Compound & Space group & System & Method & Result \\
\hline
Au2GeMoO6 & C222_1 & - & r²SCAN+rVV10 & mean atomic volume 13.7 A^3/atom \\
MnGa & Pmma & (211) surface & DFT (r2SCAN) & surface energy per unit area 1.16 J/m² \\